Simulation summary

Ga4NbO8 [C2/m] | r2SCAN | D_calc 5.56 g cm⁻³ | formation energy with respect to competing phases 32 meV per atom | cohesive energy (E_coh) 5.34 eV atom⁻¹
Sr2Nb5O9 [P4/mmm] | PBEsol | bulk modulus 198 GPa
SrMg2P2(10-11) surface [P-3m1] | r2SCAN | E_surf 0.62 J/m²
La2Zr2O7 [Fd-3m] | G0W0 with spin-orbit coupling | calculated band-gap energy 6.02 eV
Tc2Co3Al [Cmmm] | r2SCAN | cell volume per atom 12.6 A^3/atom
dilithium tungstate(IV) | HSE06 | calculated smallest direct gap 5.37 eV | calculated Eg (with SOC) 5.23 eV [experiment: Li2WO4 (R-3): optical gap = 4.1 eV (direct allowed Tauc fit, UV-Vis Kubelka-Munk Tauc plot)]
K2S2O6 (potassium dithionate) [P321] | r2SCAN | bulk modulus 15 GPa
Sr3P4 [Fdd2] | HSE06 | calculated smallest direct gap 1.69 eV
Li2BeSiS4 [I-4] | TASK | calculated band-gap energy 4.67 eV
pyrochlore Mn2In2O7 | r²SCAN+U | total magnetic moment per atom 0.55 μB per atom
Ni2GaAs(110) surface [P2_1/c], spin polarisation off | r2SCAN | E_surf 1.24 J/m²
Cu6CrO8 [Fm-3m] | r²SCAN+U | max. atomic moment 2.11 μ_B | magnetization 0.00 T | ferromagnetic stabilization energy relative to the lowest competing magnetic order -34 meV per magnetic atom